First-principles data

With harmonic transition-state theory on RPBE//rev-vdW-DF2, we obtain for the reaction of adsorbed HBr with adsorbed O to form adsorbed OH and adsorbed Br on molybdenum (111) a 200 °C forward rate constant per site at unit coverages, log10(k/s⁻¹) of 12.0, a 300 °C forward rate constant per site at unit coverages, log10(k/s⁻¹) of 12.1, a 400 °C forward rate constant per site at unit coverages, log10(k/s⁻¹) of 12.1 and a log10 of the reverse rate constant in s⁻¹ at 300 °C, per site at unit coverages of -4.1.

Calculations on Zr on Al's site in alpha-Al2O3 (space group R-3c) (charge +1, no free-carrier scattering, 1e20 defects/cm³) with PBEsol (partly with r2SCAN force constants) + T-matrix and Boltzmann transport (remark: the same calculation in r2SCAN missed its lab check on dopants that give free carriers; the defect's scattering is probably a little low) yield an average phonon-defect scattering rate at 2 THz of 1.4 ns⁻¹, an average phonon-defect scattering rate at 3 THz of 17 ns⁻¹, an average phonon-defect scattering rate at 4 THz of 300 ns⁻¹, an average phonon-defect scattering rate at 6 THz of 110 ns⁻¹, an average phonon-defect scattering rate at 8 THz of 110 ns⁻¹ and an average phonon-defect scattering rate at 12 THz of 130 ns⁻¹.

Calculations on the reaction AlH3F* → AlH2F* + H* on Ru(0001) with harmonic transition-state theory on optB88-vdW//rev-vdW-DF2 (remark: the same calculation in rev-vdW-DF2 missed its lab check on barriers) yield a log10 of the forward rate coefficient in s⁻¹ at 200 °C of 12.7, a log10 of the forward rate coefficient in s⁻¹ at 300 °C of 12.8, a log10 of the forward rate coefficient in s⁻¹ at 400 °C of 13.0 and a log10 of the reverse rate constant in s⁻¹ at 300 °C, per site at unit coverages of 12.9.

With PBEsol, we obtain for the Σ9 (221)[1-10] symmetric tilt grain boundary in diamond-cubic C (remark: from thin grains and few k-points, so it can be tenths of an eV off) an E_HO − E_VBM(bulk) of -0.17 eV and a lowest unoccupied state energy referenced to the bulk conduction-band minimum of -0.03 eV.

Calculations on wurtzite AlN with 8.33% Li and 8.33% Ta on the cation sublattice (stress-free, one quasi-random Al40Li4Ta4N48 cell) with LDA yield an ε_⊥^S (static, E ⊥ c) of 9.38 and a clamped static relative permittivity along the c axis of 14.53.

Calculations on an isolated Ag⁰–Ta⁰ atom pair (lowest electronic state found, relative to the separate atoms) with scalar-relativistic LDA (remark: not checked against measurements) yield an interatomic potential at 0.9 Å of 394.3 eV and an interatomic potential at 1 Å of 239.6 eV.

Calculations on a shorted capacitor of polar (Pca21) Hf0.5Zr0.5O2 (001) between N-ended VN(111) electrodes (8 cation planes thick, ordered alloy, rock-salt VN strained to fit the film, abrupt single-domain model, polarization counted from cubic fluorite) with r2SCAN+rVV10 (remark: not checked against measurements; an electrode reconstructed) yield a zero-field P_z of the mid-film structure (cubic fluorite reference) of 70.3 μC cm⁻² and an out-of-plane strain ε_zz in the middle of the film (vs. bulk at the same in-plane lattice constants) of -0.9 %.

With r2SCAN-D4//ωB97X-D3(BJ), we obtain for the gas-phase dissociative ionization e⁻ + Rh(MeCp)(C2H4)2 → Rh(C2H4)2 + MeCp⁺ + 2 e⁻ (remark: not checked against measurements; a ground state's spin is unsure) a thermochemical onset at 0 K of 11.25 eV.